- GaAg₂Mg (111) surface [Fm3̄m], half a plane of Mg termination above Ag: r²SCAN E_surf 1.0 J/m2
- ZrHfO₄ [Pc], Ti_Hf–Ga_Hf, modeled as an ordered alloy: PBE0 (remark: some electrons of Ga_Hf–Ti_Hf(-4) may be the host's own; the host may rearrange around Ga_Hf–Ti_Hf(-4)) binding energy of the complex (Ga_Hf⁻² + Ti_Hf⁻² → (Ga_Hf–Ti_Hf)⁻⁴, isolated defects minus complex) -0.25 eV
- SnCaO₂S (100) surface [P4mm], CaO termination above SnOS, from the bulk band edges: HSE06 electron affinity 2.8 eV
- InLaBa₂Te₅ (100) surface [Cmc2₁], InLaBa2Te5 termination above InLaBa2Te5: r2SCAN+rVV10 shift of the outer Ba atoms toward the vacuum, relative to the slab midplane -0.25 Å, shift of the outer La atoms toward the vacuum, relative to the slab midplane -0.18 Å, shift of the outer In atoms toward the vacuum, relative to the slab midplane -0.45 Å
- CH₁₀AlFN₂O₆P₂ [Cmcm], point defect Mg_Al, in equilibrium with the competing phases the host would decompose into: r2SCAN+rVV10 with HSE06 band edges (remark: further charges may be stable) E_form (EF at midgap) 1.01 eV
- SrBa₂O₃ (001) surface [Immm], half a plane of SrO termination above O, from the bulk band edges: HSE06 electron affinity 0.6 eV
- ZnMgSe₂ [P3m1], point defect Li_Mg, defect formation energy minimized over growth conditions: r2SCAN+rVV10 with HSE06 band edges (remark: further charges may be stable) E_form (EF at midgap) 0.18 eV
- zircon (ZrSiO₄), point defect Al_Si: HSE06 (remark: further charges may be stable) zero-phonon transition energy for electron capture by the q = 0 defect 5.82 eV, structural relaxation energy after a defect of charge 0 captures an electron 1.36 eV, mean energy of the phonons coupled to electron capture by a center of charge 0 63 meV, lower bound to the Huang-Rhys S factor for electron capture at a centre in charge state 0 21.8, configuration-coordinate crossing-point barrier for electron capture by the 0 charge state 3.64 eV, PL peak position for radiative electron capture by the 0 charge state 4.45 eV
- alpha-Al2O3 [R-3c], Ca on Al's site next to interstitial Cu: PBE0 (remark: Ca_Al–Cu_i(+3) may not be converged) binding energy of the complex (Ca_Al⁰ + Cuᵢ⁺³ → (Ca_Al–Cuᵢ)⁺³, isolated defects minus complex) 0.66 eV
- BaC₂O₂N₂ [R3̄c]: r²SCAN theoretical Eg (direct) 5.10 eV
- RhFeSr₃O₇ [I4mm]: r²SCAN ΔEf -2.2 eV/atom
- Sc₂Se₂S (131) surface [C2/m], S termination above Sc₄Se₄: r²SCAN E_surf 0.5 J/m2